Calculated properties

At the r2SCAN+rVV10//rev-vdW-DF2 level, the dissociation of adsorbed Al(CH3)3 into adsorbed Al(CH3)2 and CH3 on the Al/Co-terminated CoAl(110) surface bearing 3.3 CH2CHCH2 per nm² (simulation cell of 0.91 nm² in the surface plane) (remark: this method puts whole depositions too far uphill; the slab's lower magnetic state isn't used) shows a reaction energy for separately adsorbed reactants and products of -1.01 eV.

At the HSE06 on r2SCAN+rVV10 geometries level, a bilayer of WSSe (S-W-Se from the bottom) on WSSe (Se-W-S from the bottom) in AbA BcB stacking (under a vertical pressure of 1 GPa, sites lettered from the bottom, anions in capitals) (remark: not checked against measurements) shows a valence band splitting at the K point (top two bands) of 80 meV and a mean on-site electrostatic potential of the top layer with respect to that of the bottom layer of -73.2 mV.

At the TASK level, the H interstitial at Si3N4/polar GaN interfaces (interface 1: Ga-face GaN(0001)/Si3N4, 2.3 Å into GaN, coordination: 1 N (q = +1), 2 Ga (q = -1)) (remark: one site in one model; the same calculation in HSE06 missed its lab check) shows an effective Hubbard correlation energy U of the defect at charge 0 of -2.09 eV.

At the r2SCAN molecular dynamics level, the recoil ejection of HfCl2 from the surface of initially bare monoclinic HfO2(-111), then modified (O replaced by 2 Cl: 5.3 per nm²) (kick along the outward normal to the group HfCl2 as a whole with ligands that it shared with its neighbours, which has 4 Hf-O and 2 Cl-Hf bonds to the surface and whose Hf lies 5.73 Å below the highest atom, 1.31 nm² cell at 0 K, one trajectory after a recoil of 19.99 eV) (remark: may be off, as the trajectory didn't conserve energy well) shows a ΔE_pot at 363.38 fs of 13.53 eV, a ΔE_pot at 404.12 fs of 14.02 eV, a ΔE_pot at 448.19 fs of 13.82 eV and a ΔE_pot at 492.64 fs of 12.16 eV.

At the transition-state theory with Eckart tunneling on r2SCAN-D4//ωB97X-D3(BJ) level, the gas-phase abstraction Cu(P(CH3)3)Cp + Cl → Cu(P(CH2)(CH3)2)Cp + HCl (remark: not checked against measurements; overstated, as the saddle lies below the reactants; the pair may be trapped as a complex) shows a log10 of the high-pressure-limit rate constant (cm³ molecule⁻¹ s⁻¹) at 100 °C of -9.4, a log10 of the high-pressure-limit rate constant (cm³ molecule⁻¹ s⁻¹) at 200 °C of -9.3, a log10 of the high-pressure-limit rate constant (cm³ molecule⁻¹ s⁻¹) at 300 °C of -9.3 and a log10 of the high-pressure-limit rate constant (cm³ molecule⁻¹ s⁻¹) at 400 °C of -9.3.

At the HISS level, substitutional platinum neighboring substitutional antimony (PtSi–SbSi) in diamond cubic Si (net magnetization 0 μB (q = +1), 1 μB (q = 0)) (remark: from an extrapolated curve; such barriers missed their lab check, and real ones can be far lower) shows a classical barrier for electron capture at charge state +1 (configuration-coordinate diagram) of 0.61 eV and a classical h⁺ capture barrier (CCD curve crossing, q_initial = 0) of 0.36 eV.

According to PBEsol ΔSCF on r2SCAN geometries, an N atom (bonded to 4 Ti at 1.91 to 2.35 Å and 1 La at 2.35 Å; bonded to the added La; 0.3 Å into the electrode from the electrode's outer plane) at La on Ti's site (0.6 Å outside the electrode's outer plane) in a stack of TiN(001)/m-ZrO2(010)/TiN(001) stack with 5.5 extra O atoms per nm² (remark: atoms' shifts narrowly missed their lab check; one small model of the interface) has a defect-induced shift in the N 1s binding energy of the same atom of -0.44 eV, an initial-state contribution to the N 1s core-level shift relative to the same atom without the defect of -0.52 eV and a final-state contribution to the N 1s core-level shift relative to the same atom without the defect of 0.08 eV.

According to B3LYP-D4/C-PCM, the aqueous cleavage of the Zr-O bond of ZrF3-OSi(OH)3 (a cluster model of a silicate of Zr) by water (3 further explicit waters, in pure water, hydrolysis) (remark: this method missed its lab check; the metal has fewer neighbors than in many solids, so may react far more easily than its film; the metal may hold too few waters; ωB97M-V's barriers on metals are below measured ones; forms with a further bridge, which can be much lower, were left out) has an increase in Gibbs energy at 25 °C across the pair of points setting the barrier in ωB97M-V of 68.8 kJ/mol.